Calculated properties

amorphous solid Al₃Y, quenched from the melt
functional: DFT-PBEsol
remark: a learned potential made the glass
Y–Y distance of closest approach: 3.27 Å
minimum Y–Al pair distance r_min: 2.76 Å
Al–Al distance of closest approach: 2.48 Å